## As2S5 (Fdd2)
r2SCAN results
modulus of elasticity in shear: 5 GPa
Young's modulus E: 12 GPa

## AgAlCdTe3 (Cc)
r2SCAN+rVV10 results
modulus of elasticity in shear: 15 GPa
Young's modulus E: 42 GPa

## HgCdSeS (Cc)
r2SCAN results
modulus of elasticity in shear: 15 GPa
Young's modulus E: 42 GPa

## GaMn (I4_1/amd)
PBEsol results
modulus of elasticity in shear: 55 GPa
Young's modulus E: 145 GPa